Calculated properties

DFT (PBEsol) predicts that PtPdRb₄Se₄ in C2/m has a bulk modulus of 30 GPa. r2SCAN+D3(BJ) gives Al₄GeSb₂Te in I4̄2m a formation energy of -0.2 eV/atom. hybrid DFT (HSE06) predicts that In₅Sr in P6/mmm has a formation energy of -0.3 eV/atom. DFT (r2SCAN) gives AlB2-type vanadium diboride (+3% uniaxial strain parallel to [0001]) a mean transverse strain of -0.409 %.